Crystal	System	Method	Remark	Binding energy of H relative to interstitial H at 5.6 Å into the amorphous HfO2, positive for bound, EF at the a-In3GaZn2O8 VBM [eV]	Eb (positive if bound) vs. interstitial H 5.6 Å into amorphous HfO2, EF at mid-gap of amorphous In3GaZn2O8 [eV]	Binding energy (positive if bound) relative to interstitial H 5.6 Å into the amorphous HfO2, Fermi level at the CBM of amorphous In3GaZn2O8 [eV]
an O vacancy with added H near the interface of amorphous HfO2 on amorphous In3GaZn2O8	5.1 Å into the amorphous HfO2 from interface 1	r2SCAN	one site in one model; the defect moves or rebonds away from this site; a lower structure may be missing; the passivant doesn't stay bonded at the defect; not checked against measurements	0.11	0.11	0.11